Crystal & Space group & System & Functional & Remark & Result \\
\hline
Pa3Tc2RhSn3 & C2/m & - & r2SCAN & - & spin polarization of the current (negative for minority spin) 0.00 %; smallest principal plasma frequency 1.72 eV; maximum directional plasma frequency ω$_{p}$,max 2.07 eV; ρλ 28.8 10⁻¹⁶ Ω m²; ρλ along the best axis 24.1 10⁻¹⁶ Ω m²; resistivity–mean free path product along the least favorable axis 32.3 10⁻¹⁶ Ω m² \\
As$_{10}$HgSi$_{5}$Zn$_{4}$ & C2, No. 5 & - & r²SCANh & - & calculated band gap 1.89 eV \\
AlCu$_{5}$Ni$_{2}$ & P4/mmm, No. 123 & - & r2SCAN & - & magnetic moment 0.00 Bohr magnetons per atom \\
P$_{12}$S$_{5}$Sn$_{5}$ & P2$_{1}$, No. 4 & - & r²SCAN+rVV10 & - & density ρ 3.77 g cm⁻³; decomposition energy ΔE$_{d}$ (compound minus competing phases) 20 meV per atom; cohesive energy E$_{c}$ 3.64 eV/atom \\
BiCa$_{2}$LaTe$_{2}$ & P-3m1, No. 164 & - & HSE06 & - & calculated band gap 0.72 eV \\
Hf$_{2}$O$_{6}$PbSr & Pmn2$_{1}$, No. 31 & - & r2SCAN & - & electronic contribution to the dielectric constant from r2SCAN 4.87 \\
Ba$_{4}$O$_{4}$Sr & I4/m, No. 87 & (101) face & r2SCAN & - & surface energy per unit area 0.21 J/m² \\
As$_{2}$Co$_{2}$Cs & P-3m1, No. 164 & - & r2SCAN & - & magnetic moment 0.00 Bohr magnetons per atom \\
Ag$_{3}$Au$_{3}$Ge$_{10}$P$_{12}$ & R3m, No. 160 & (01-12) face & r²SCAN+rVV10 & may be polar & surface energy per unit area 1.04 J/m² \\
O$_{2}$SScY & P3m1, No. 156 & temperature: 300, grain: 20 & Boltzmann equation in r²SCAN & - & average lattice thermal conductivity at 300 K from the Boltzmann transport equation with r2SCAN 9.06 W/mK; minimum over directions of the lattice thermal conductivity κ$_{l}$ at 300 K from r2SCAN Boltzmann transport 7.05 W/mK; ratio of largest to smallest principal lattice thermal conductivity at 300 K from the phonon Boltzmann equation at the r²SCAN level 1.43; r2SCAN Boltzmann-equation mean phonon linewidth relative to frequency at 300 K 1.86 %; relative coherence contribution to the lattice thermal conductivity at 300 K (BTE, r2SCAN) 1.89 %; r²SCAN κ$_{l}$,avg at T = 300 K and grain size d = 20 nm 4 W/mK \\
paramontroseite VO2 & Pnma & temperature: 300 & Boltzmann equation in r²SCAN+U & - & mean fractional phonon linewidth ⟨Γ/ω⟩ at T = 300 K from r²SCAN+U 2.5 %; proportion of κ$_{lat}$ due to intermode phonon tunnelling at 300 K (Boltzmann transport, r²SCAN+U) 3.64 % \\
Mg3GeSb4(BF4)4F18 & R3 & - & r²SCAN+rVV10 & - & average volume per atom 12.9 Å³ per atom \\